We ran HSE06+D3(BJ) on trigonal TaTi<sub>2</sub>S<sub>4</sub>Se<sub>2</sub> [P3m1, no. 156] (at the lattice parameters of TaHf<sub>2</sub>S<sub>4</sub>Se<sub>2</sub>) and found that its mean density of states in a window of roughly ±0.2 eV centred on E<sub>F</sub> is 0.361 states/eV per atom.
When trigonal SnGe<sub>2</sub>SeTe<sub>2</sub> [P-3m1, no. 164] (+3% (11-20) biaxial strain) is calculated with r²SCAN, the mean density of states in a window of roughly ±0.2 eV centred on E<sub>F</sub> is 0.032 states/eV per atom and the mean biaxial stress (tension positive) is 2.909 GPa.